Computed values

formula & symmetry & system & theory & remark & result \\
\hline
β-Ga2O3 & - & C_O-Mg_Ga pair, charge +2, spin 1/2, on the O site with 3 Ga at a mean 1.91 Å and the Ga site with 6 O at a mean 2.00 Å, about C1 symmetry, nucleus: O with 1 C at 1.40 Å and 2 Ga at 1.95 to 2.05 Å, 1.4 Å from the atom with the most spin & r2SCAN on HSE06 geometries & in a test radical the isotropic part was over 25% off the all-electron value & ¹⁷O isotropic hyperfine coupling constant -35.0 MHz; ¹⁷O anisotropic hfi parameter (A∥ − a)/2 -16.1 MHz \\
alpha-Al2O3 & - & F_O-Mg_Al pair, charge +1, spin 1/2, about C1 symmetry, nucleus: O with 4 Al at 1.86 to 2.01 Å, 2.62 Å from the atom with the most spin & r2SCAN on HSE06 geometries & HSE06, which gave the structure, may spread the hole too far; in a test radical the isotropic part was over 25% off the all-electron value & ¹⁷O isotropic hyperfine coupling constant -3.21 MHz; ¹⁷O anisotropic hfi parameter (A∥ − a)/2 -6.94 MHz \\
monoclinic ZrO2 & P2_1/c & Y_Zr-Y_Zr pair, charge -1, spin 1/2, about C1 symmetry, nucleus: O with 3 Zr at 2.06 to 2.17 Å, 2.69 Å from the atom with the most spin & PBEsol on HSE06 geometries & this charge is never the stable one & ¹⁷O isotropic hyperfine coupling constant -8.78 MHz; ¹⁷O anisotropic hfi parameter (A∥ − a)/2 -17.2 MHz; ¹⁷O quadrupolar coupling constant C_Q -1.83 MHz; Voronoi spin population of the atom 0.111 electrons \\
bixbyite In2O3 & Ia-3 & Rh on In's site, charge +1, spin 1/2, on the In site with 6 O at a mean 2.18 Å, about Ci symmetry, nucleus: O with 1 Rh at 2.00 Å and 3 In at 2.21 to 2.28 Å, 2.0 Å from the atom with the most spin, mean of 2 alike & r2SCAN on HSE06 geometries & in a test radical the isotropic part was over 25% off the all-electron value & ¹⁷O isotropic hyperfine coupling constant -5.54 MHz; ¹⁷O anisotropic hfi parameter (A∥ − a)/2 -7.22 MHz \\
o-HfO2 & Pca2_1 & Lu_Hf defect, charge +1, spin 1, about C1 symmetry, nucleus: O with 2 Hf at 2.02 to 2.13 Å and 1 Lu at 2.39 Å, 2.96 Å from the atom with the most spin & PBEsol on HSE06 geometries & a lower, rearranged state exists; the electron may be partly the host's own & ¹⁷O isotropic hyperfine coupling constant -11.4 MHz; ¹⁷O anisotropic hfi parameter (A∥ − a)/2 -26.3 MHz; ¹⁷O quadrupolar coupling constant C_Q -5.28 MHz; Voronoi spin population of the atom 0.355 electrons \\
cubic Y2O3 & Ia-3 & Si_Y-V_O pair, charge 0, spin 1/2, on the Y site with 6 O at a mean 2.28 Å, about C1 symmetry, nucleus: O with 4 Y at 2.24 to 2.31 Å, 3.48 Å from the atom with the most spin & HSE & this charge is never the stable one & ¹⁷O isotropic hyperfine coupling constant -10.8 MHz; ¹⁷O anisotropic hfi parameter (A∥ − a)/2 -2.83 MHz; ¹⁷O quadrupolar coupling constant C_Q -0.75 MHz; asymmetry of the EFG tensor 0.37; Voronoi spin population of the atom 0.035 electrons; l = 0 projected spin population in the atom's PAW sphere 0.001 electrons \\
rock-salt MgO & - & Ga_Mg-Li_Mg pair, charge -1, spin 1/2, about C2v symmetry, nucleus: O with 5 Mg at 2.05 to 2.12 Å and 1 Ga at 2.18 Å, 2.18 Å from the atom with the most spin, mean of 2 alike & r2SCAN on HSE06 geometries & this charge is never the stable one; in a test radical the isotropic part was over 25% off the all-electron value & ¹⁷O isotropic hyperfine coupling constant -121 MHz; ¹⁷O anisotropic hfi parameter (A∥ − a)/2 -10.4 MHz \\
anatase TiO2 & I41/amd & Co on Ti's site, charge -1, spin 2, about Cs symmetry, nucleus: O with 1 Co at 1.88 Å and 2 Ti at 1.92 to 1.97 Å, 1.88 Å from the atom with the most spin & PBEsol on HSE06 geometries & - & ¹⁷O isotropic hyperfine coupling constant -18.0 MHz; ¹⁷O anisotropic hfi parameter (A∥ − a)/2 -2.56 MHz; ¹⁷O quadrupolar coupling constant C_Q -1.96 MHz; Voronoi spin population of the atom 0.213 electrons \\
ordered Hf0.5Zr0.5O2 & Pc & W_Hf-H_i pair, polar orthorhombic phase, Hf and Zr in alternate (001) planes, charge -1, spin 1, about C1 symmetry, nucleus: O with 2 Zr at 2.01 to 2.14 Å, 1 W at 2.05 Å and 1 H at 2.30 Å, 2.05 Å from the atom with the most spin & HSE & - & ¹⁷O isotropic hyperfine coupling constant -5.17 MHz; ¹⁷O anisotropic hfi parameter (A∥ − a)/2 3.48 MHz; Voronoi spin population of the atom 0.098 electrons; l = 0 projected spin population in the atom's PAW sphere 0.001 electrons; N_p↑ − N_p↓ in the atom's PAW sphere 0.036 electrons \\
antiferrodistortive SrTiO3 & - & Tc_Ti defect, charge +1, spin 1, about C1 symmetry, nucleus: O with 1 Ti at 1.90 Å, 1 Tc at 2.01 Å and 2 Sr at 2.71 to 2.75 Å, 2.01 Å from the atom with the most spin & HSE & some of the distortion may be the host's own & ¹⁷O isotropic hyperfine coupling constant 0.74 MHz; ¹⁷O anisotropic hfi parameter (A∥ − a)/2 2.60 MHz; ¹⁷O quadrupolar coupling constant C_Q -3.02 MHz; asymmetry of the EFG tensor 0.07; Voronoi spin population of the atom 0.071 electrons; N_p↑ − N_p↓ in the atom's PAW sphere 0.037 electrons \\
alpha-quartz SiO2 & P3221 & Al on Si's site next to Ga on Si's site, charge -1, spin 1/2, about C1 symmetry, nucleus: O with 1 Si at 1.58 Å and 1 Al at 1.70 Å, 2.71 Å from the atom with the most spin & HSE & - & ¹⁷O isotropic hyperfine coupling constant -1.24 MHz; ¹⁷O anisotropic hfi parameter (A∥ − a)/2 -4.45 MHz; ¹⁷O quadrupolar coupling constant C_Q -3.61 MHz; asymmetry of the EFG tensor 0.29; Voronoi spin population of the atom 0.023 electrons; N_p↑ − N_p↓ in the atom's PAW sphere 0.021 electrons \\
ZrSiO4 & I4_1/amd & N_O defect, charge +2, spin 1/2, about C1 symmetry, nucleus: O with 1 Si at 1.60 Å and 2 Zr at 2.15 to 2.35 Å, 2.5 Å from the atom with the most spin & r2SCAN on HSE06 geometries & a lower, rearranged state exists; in a test radical the isotropic part was over 25% off the all-electron value & ¹⁷O isotropic hyperfine coupling constant -9.01 MHz; ¹⁷O anisotropic hfi parameter (A∥ − a)/2 -9.43 MHz \\
A-La2O3 & - & Ti_La defect, charge +2, spin 1/2, about Cs symmetry, nucleus: O with 5 La at 2.67 to 2.81 Å and 4 O at 2.96 to 2.97 Å, with the most spin & HSE & - & ¹⁷O isotropic hyperfine coupling constant -40.2 MHz; ¹⁷O anisotropic hfi parameter (A∥ − a)/2 -126 MHz; ¹⁷O quadrupolar coupling constant C_Q -16.0 MHz; asymmetry of the EFG tensor 0.00; Voronoi spin population of the atom 0.890 electrons; l = 0 projected spin population in the atom's PAW sphere 0.012 electrons \\